NiLaO$_3$ in Imma, +1.5% shear deformation between [010] and [001]; DFT (r2SCAN) (remark: without LO-TO splitting); highest zone-center phonon frequency 606 cm-1
Mg5CdS2Se2Te2 in P1, on the lattice of Mg5ZnS2Se2Te2; DFT-PBEsol (remark: without LO-TO splitting); highest zone-center phonon frequency 355 cm-1